{"compound": "aqueous-phase Ga–O bond scission by HF + H₃O⁺ in the Ga₂O₃ model cluster Ga(OH)F(H₂O)-OGa(OH)₂(H₂O)", "system": "3 further explicit waters, etchant at 1 mol/L, its parts already together, a path on which the metal first binds the new group", "method": "ωB97M-V/SMD//B3LYP-D4", "remark": "this method missed its lab check; the metal has fewer neighbors than in many solids, so may react far more easily than its film; the metal may hold too few waters; ωB97M-V's barriers on metals are below measured ones; forms with a further bridge, which can be much lower, were left out", "ΔE‡_elec(gas) contribution to ΔG‡ (25 °C) [kJ mol⁻¹]": 92.1, "solvation contribution to the Gibbs free energy of activation (implicit solvent, 25 °C) [kJ mol⁻¹]": -44.1, "ΔZPE‡ at 25 °C [kJ mol⁻¹]": -10.6, "thermal enthalpy term in the activation free energy at 25 °C [kJ mol⁻¹]": -1.2, "contribution of the entropy of activation to ΔG‡ at 25 °C (−TΔS‡) [kJ mol⁻¹]": 1.1}
{"compound": "wet-etch step in which aqueous H₃O⁺ cleaves the Si-Si bond of the Si cluster model SiH₂(OH)-SiH₃ by acid hydrolysis", "system": "3 further explicit waters, etchant at 1 mol/L, direct path with no adduct", "method": "ωB97M-V/SMD//B3LYP-D4", "remark": "this method missed its lab check; probably too high, as the hydronium must stay beside the bond", "ΔE‡_elec(gas) contribution to ΔG‡ (25 °C) [kJ mol⁻¹]": 299.6, "solvation contribution to the Gibbs free energy of activation (implicit solvent, 25 °C) [kJ mol⁻¹]": -210.5, "ΔZPE‡ at 25 °C [kJ mol⁻¹]": 8.1, "thermal enthalpy term in the activation free energy at 25 °C [kJ mol⁻¹]": -5.6, "contribution of the entropy of activation to ΔG‡ at 25 °C (−TΔS‡) [kJ mol⁻¹]": 59.5}
{"compound": "cleavage of the Si–Si bond in the Si cluster model SiH₂(SiH₃)-SiH₃ by aqueous OH⁻", "system": "1 further explicit water, etchant at 1 mol/L, associative path", "method": "ωB97M-V/SMD//B3LYP-D4", "remark": "this method missed its lab check; the vibrations don't confirm a saddle; with so few waters the barrier may be far off", "ΔE‡_elec(gas) contribution to ΔG‡ (25 °C) [kJ mol⁻¹]": -121.9, "solvation contribution to the Gibbs free energy of activation (implicit solvent, 25 °C) [kJ mol⁻¹]": 104.7, "ΔZPE‡ at 25 °C [kJ mol⁻¹]": 8.1, "thermal enthalpy term in the activation free energy at 25 °C [kJ mol⁻¹]": -0.6, "contribution of the entropy of activation to ΔG‡ at 25 °C (−TΔS‡) [kJ mol⁻¹]": 42.3}
{"compound": "aqueous Si-C bond scission in Si(OH)F₂-CH₃ (low-k OSG cluster model) by 2 HF", "system": "3 further explicit waters, etchant at 1 mol/L, its parts already together, associative path", "method": "ωB97M-V/SMD//B3LYP-D4", "remark": "this method missed its lab check; B3LYP-D4 and ωB97M-V disagree, so the saddle may be misplaced", "ΔE‡_elec(gas) contribution to ΔG‡ (25 °C) [kJ mol⁻¹]": 108.4, "solvation contribution to the Gibbs free energy of activation (implicit solvent, 25 °C) [kJ mol⁻¹]": -39.9, "ΔZPE‡ at 25 °C [kJ mol⁻¹]": 9.9, "thermal enthalpy term in the activation free energy at 25 °C [kJ mol⁻¹]": -2.5, "contribution of the entropy of activation to ΔG‡ at 25 °C (−TΔS‡) [kJ mol⁻¹]": 61.0}